structurally reorganized variant of NH$_{2}$- and NH-bearing amorphous Si$_{3}$N$_{4}$, one impact of a neutral 35 eV Ar atom, normal incidence, aimed at a point 0.1 Å from the middle of the widest gap between the top atoms, trajectory passing 1.87 Å from H 2.1 Å below the top and 0.54 Å from N 3.1 Å below the top, slab at 0 K, depth measured down from the host's highest atom, negative above it / r2SCAN molecular dynamics (remark: the total energy wasn't well conserved; one trajectory, not a mean; a learned potential made the glass) / kinetic energy of the projectile at t = 293.9 fs: 2.13 eV / kinetic energy of the projectile at t = 349.9 fs: 2.31 eV
surface reaction Rh(PF$_{3}$)* ⟶ Rh* + PF$_{3}$* over mixed Al–Rh-terminated RhAl (110) bearing 4.0 Al(CH$_{3}$) per nm² of precoverage, lateral cell area: 1.01 nm² / rev-vdW-DF2 (remark: this method puts whole depositions too far uphill) / ΔE$_{rxn}$ (species adsorbed separately): -0.26 eV
Al2SbAs (space group P-4m2), Rh on Al's site, an ordered alloy / DD-RSH-CAM / shortest Rh–As bond length, q = +1: 2.40 Å / displacement of Rh from the lattice site in charge state +1: 0.25 Å / shortest Rh–As bond length, q = 0: 2.40 Å / displacement of Rh from the lattice site in charge state 0: 0.36 Å / shortest Rh–As bond length, q = -1: 2.46 Å / displacement of Rh from the lattice site in charge state -1: 0.26 Å
theta-aluminum(III) oxide (space group C2/m, No. 12), F$_{O}$-Mg$_{Al}$, charge +1, spin 1/2, on the O site with 3 Al at a mean 1.83 Å and the Al site with 6 O at a mean 1.93 Å, about C1 symmetry, nucleus: Mg with 5 O at 1.93 to 2.10 Å and 1 F at 2.13 Å, part of the defect, 2.1 Å from the atom with the most spin / PBEsol on HSE06 geometries (remark: HSE06, which gave the structure, may spread the hole too far) / magnesium-25 quadrupole coupling constant eQV_zz/h: -10.1 MHz / N↑ − N↓ in the atom's Voronoi cell: -0.002 electrons
hexagonal lanthanum sesquioxide, Ta$_{i}$ center / HSE06 (remark: a lower state may be missing; spin-orbit coupling matters here, and is left out; less sure for a partly filled d or f shell; r2SCAN misplaces the host's 4f levels; the host's gap may be too narrow; this method missed its lab check) / ε(0/1−) − E$_{v}$: 4.73 eV / E$_{c}$ − ε(0/1−): 0.50 eV
surface reaction CH$_{3}$OH_ads → CH$_{2}$OH_ads + H_ads on Mo(321) with 3.6 × 10¹⁴ cm⁻² of preadsorbed N(CH$_{3}$)$_{2}$, lateral cell area: 1.11 nm² / rev-vdW-DF2 / TS C···H distance (bond cleavage): 1.53 Å / ν$_{imag}$ of the transition state (magnitude, slab frozen): 851 cm^-1 / net Bader charge on the adsorbate in the activated complex: -0.49 e / zero-point energy contribution to the forward activation barrier: -0.16 eV
the gas-phase protolysis BCl(NH2)2 + NH3 → B(NH2)3 + HCl / ωB97X-D3(BJ) / r_B–N (new bond in product 1): 1.43 Å / Mayer bond index for the B-N bond formed in the first product: 1.33 / Hirshfeld charge q(B) in the first product: 0.20 e / length of the new hydrogen–chlorine bond in the second reaction product: 1.28 Å / Mayer bond order between the newly bonded H and Cl atoms in the second product: 0.99
an O vacancy with added S near the interface of amorphous La2O3 on amorphous SiO2, 1.8 Å into the amorphous La2O3 from interface 1 / HSE06 (remark: one site in one model; one charge is only metastable; the glass itself may hold the carrier; the defect moves or rebonds away from this site; includes a wider rearrangement of the stack; its depth differs with its charge; a broken-symmetry spin state; this method missed its lab check) / E(0/-2) − E$_{V}$, with E$_{V}$ of amorphous La$_{2}$O$_{3}$: 4.84 eV